r²SCAN+rVV10 run on MgZnSe2 (P-4m2), P on Zn's site, an ordered alloy finished: r_min(P–Se), charge state q = +3 = 2.24 Å, off-center distance of the P dopant, charge state +3 = 0.01 Å, r_min(P–Se), charge state q = -1 = 2.45 Å, off-center distance of the P dopant, charge state -1 = 0.97 Å, r_min(P–Se), charge state q = -2 = 2.47 Å, off-center distance of the P dopant, charge state -2 = 1.66 Å